First-principles data

Calculations on the reaction of TiHI3 with H2 to form TiH2I2 and HI in the gas phase with collision-limit rate theory on ωB97M-V//ωB97X-D3(BJ) (remark: this method missed its lab check on rates; no saddle was found, and the real rate may be far lower; the pair may lose H2 instead) yield a decadic logarithm of an upper limit on the probability that a collision results in reaction at 100 °C in the high-pressure limit of -21.8, a decadic logarithm of an upper limit on the probability that a collision results in reaction at 200 °C in the high-pressure limit of -16.9, a decadic logarithm of an upper limit on the probability that a collision results in reaction at 300 °C in the high-pressure limit of -13.7 and a decadic logarithm of an upper limit on the probability that a collision results in reaction at 400 °C in the high-pressure limit of -11.4. Calculations on the gas-phase protolysis RhCl3 + CH3CH2OH → Rh(CH3CH2O)Cl2 + HCl with collision-limit rate theory on ωB97M-V//ωB97X-D3(BJ) (remark: this method missed its lab check on rates; no saddle was found, and the real rate may be far lower; a ground state's spin is unsure) yield a decadic logarithm of an upper limit on the probability that a collision results in reaction at 100 °C in the high-pressure limit of -2.7, a decadic logarithm of an upper limit on the probability that a collision results in reaction at 200 °C in the high-pressure limit of -2.3, a decadic logarithm of an upper limit on the probability that a collision results in reaction at 300 °C in the high-pressure limit of -2.1 and a decadic logarithm of an upper limit on the probability that a collision results in reaction at 400 °C in the high-pressure limit of -2.0. With collision-limit rate theory on ωB97M-V//ωB97X-D3(BJ), we obtain for the gas-phase protolysis HfF4 + CH3SH → Hf(CH3S)F3 + HF (remark: this method missed its lab check on rates; no saddle was found, and the real rate may be far lower) a decadic logarithm of an upper limit on the probability that a collision results in reaction at 100 °C in the high-pressure limit of -13.6, a decadic logarithm of an upper limit on the probability that a collision results in reaction at 200 °C in the high-pressure limit of -10.8, a decadic logarithm of an upper limit on the probability that a collision results in reaction at 300 °C in the high-pressure limit of -9.0 and a decadic logarithm of an upper limit on the probability that a collision results in reaction at 400 °C in the high-pressure limit of -7.7. Calculations on the reaction of Ga(OH)2F with H2O to form Ga(OH)3 and HF in the gas phase with collision-limit rate theory on ωB97M-V//ωB97X-D3(BJ) (remark: this method missed its lab check on rates; no saddle was found, and the real rate may be far lower) yield a decadic logarithm of an upper limit on the probability that a collision results in reaction at 100 °C in the high-pressure limit of -4.3, a decadic logarithm of an upper limit on the probability that a collision results in reaction at 200 °C in the high-pressure limit of -3.5, a decadic logarithm of an upper limit on the probability that a collision results in reaction at 300 °C in the high-pressure limit of -3.0 and a decadic logarithm of an upper limit on the probability that a collision results in reaction at 400 °C in the high-pressure limit of -2.6. With collision-limit rate theory on ωB97M-V//ωB97X-D3(BJ), we obtain for gas-phase ligand exchange between Ti(CH3)Cl3 and AlI3 to form Ti(CH3)Cl2I and AlClI2 (remark: not checked against measurements; no saddle was found, and the real rate may be far lower) a decadic logarithm of an upper limit on the probability that a collision results in reaction at 100 °C in the high-pressure limit of -0.2, a decadic logarithm of an upper limit on the probability that a collision results in reaction at 200 °C in the high-pressure limit of -0.2, a decadic logarithm of an upper limit on the probability that a collision results in reaction at 300 °C in the high-pressure limit of -0.1 and a decadic logarithm of an upper limit on the probability that a collision results in reaction at 400 °C in the high-pressure limit of -0.1.